Calculated properties

Ba2DyTaO6 [I4/m], temperature: 800 by PET-OMat, by classical dynamics at 300 K → αL(300 K) from MD with a universal MLIP 9.5 10⁻⁶/K
ZrReBe [#62], temperature: 1600 by PET-MAD, by classical dynamics at 300 K → αL(300 K) from MD with a universal MLIP 9.0 10⁻⁶/K
Hf2Ni [#140], temperature: 1200 by PET-MAD, by classical dynamics at 300 K → αL(300 K) from MD with a universal MLIP 10.0 10⁻⁶/K
RbK2InP2 [#72], temperature: 800 by PET-MAD, by classical dynamics at 300 K → αL(300 K) from MD with a universal MLIP 24.4 10⁻⁶/K
Zr3InC [#221], temperature: 1600 by PET-MAD, by classical dynamics at 300 K → αL(300 K) from MD with a universal MLIP 7.1 10⁻⁶/K